First-principles data

* Ge$_{2}$SiC [P3m1], (11$\bar{2}$0) facet, t$_{film}$ = 5.2 Å: GGA-PBEsol surface energy 0.71 J/m2
* CrBr$_{3}$ [R$\bar{3}$], nanosheet, 2 ML: GGA-PBEsol electron affinity 4.77 eV
* Pb$_{2}$SnS$_{3}$ [P2$_{1}$/m], (010) facet, t$_{film}$ = 4.2 Å: TPSS calculated band gap 1.73 eV
* In3Ga3Al2N8 [Cm]: LDA mean electron mass 0.12 m_e
* chalcopyrite AgGaSe$_{2}$, (110) facet, t$_{film}$ = 8.6 Å: HSE06@PBE calculated band gap 2.22 eV; vs expt.: bulk AgGaSe2 (chalcopyrite, I-42d): band gap 1.85 eV
* In2GaAlO6 [P-6m2], neutral In vacancy, 30-atom cell, from the pure elements: GGA-PBEsol defect formation energy 8.97 eV
* CaPbTe$_{2}$ [R$\bar{3}$m]: PET-OMat-S (machine-learned potential) elastic constant C44 31.07 GPa
* InGaAlP$_{3}$ [P3m1], (11$\bar{2}$0) facet, t$_{film}$ = 8.0 Å: r²SCAN (remark: doubtful: it includes the strain energy of another functional's geometry) surface energy 0.81 J/m2